r2SCAN+U gives NiB4O7 (Ama2) a free path beyond which half of the heat is carried at 300 K by the Boltzmann equation in r2SCAN+U of 114.4 nm and a share of the heat-carrying phonons' scattering that is by four-phonon collisions at 300 K by the Boltzmann equation in r2SCAN+U of 3.9 %.
HSE06+D3 gives MgIn2Se4 (magnesium indium selenide) (R-3m) a net moment of 0.0 μB/atom.
DFT (r2SCAN) predicts that the Ba-Ca compound BaCa2 (I4/mmm) has a largest atomic moment of 0.09 μB, a magnetisation of 0.00 T, a size of the spin polarisation at Fermi level of 0.00 % and a lead of parallel spins over the best other order of -13 meV per magnetic atom.
DFT (r2SCAN) gives Co2P (cobalt phosphide) (P-6) a shear modulus of 103 GPa and a Young's modulus of 269 GPa.
DFT (r2SCAN) predicts that Na2Mg2Al(PO4)3 (Iba2) has a calculated band gap of 5.8 eV.
DFT (r2SCAN) predicts that the (100) surface of TaReB (Pmma) has a work function of 4.7 eV.
hybrid DFT (HSE06) predicts that Ge2O3 (R-3c) has a calculated band gap of 3.5 eV.
r2SCAN+rVV10 gives ZnBe3Te4 (zinc beryllium telluride) (P-43m) a calculated least direct gap of 2.22 eV.
DFT (r2SCAN) gives Ca3HfAs2F4 (P-3m1) a net moment of 0.0 μB/atom.
DFT (r2SCAN) gives the (111) surface plane of V-W compound VW3 (Fm-3m) a surface energy of 3.8 J/m2.
a search for other structures (r2SCAN, from learned potentials' guesses) gives BaCdPbP2 (barium cadmium lead phosphide) (R-3m) a height above the crystal of the lowest other structure that a search finds of 57 meV per atom.
Boltzmann equation in r2SCAN+U gives CuCmO2 (R-3m) (temperature: 300, grain: 50) a mean width of the phonons, as a share of their frequency, at 300 K by the Boltzmann equation in r2SCAN+U of 3.84 % and a share of the lattice thermal conductivity that is tunnelling between modes at 300 K by the Boltzmann equation in r2SCAN+U of 3.03 %.